DFT results

Ba2PtP2 in C2/m by r2SCAN+rVV10 → states at the Fermi level 0.40 per eV per atom
Fe2Pd2Pt in Immm by r2SCAN → states at the Fermi level 0.62 per eV per atom
AuSn4Sb2 in C2/m by r2SCAN+rVV10 → states at the Fermi level 0.34 per eV per atom
Y3Ni6Al2 in Im-3m by r2SCAN → states at the Fermi level 0.55 per eV per atom
Sc2PtCu2 in Immm by r2SCAN → states at the Fermi level 0.52 per eV per atom
Sc4NbRu5 in P4/mmm by r2SCAN → states at the Fermi level 0.50 per eV per atom
Ag13Au3 in Amm2 by r2SCAN → states at the Fermi level 0.24 per eV per atom
Ca2HfPt4Ga3 in P-4m2 by r2SCAN → states at the Fermi level 0.51 per eV per atom
Fe3Co7 in C2/m by r2SCAN → states at the Fermi level 0.71 per eV per atom
Hf6WBi2 in P-62m by r2SCAN → states at the Fermi level 0.57 per eV per atom
Ni7Zn2Ga3 in Fmmm by r2SCAN → states at the Fermi level 0.42 per eV per atom
iota-phase Ce7O12 by r2SCAN+U → states at the Fermi level 1.37 per eV per atom
Li4Cd2Sn in R-3m by r2SCAN → states at the Fermi level 0.22 per eV per atom
V3CrC in C2/m by r2SCAN → states at the Fermi level 0.35 per eV per atom
Fe in Cmcm by r2SCAN → states at the Fermi level 0.75 per eV per atom
MnCoB in Fmmm by r2SCAN → states at the Fermi level 0.35 per eV per atom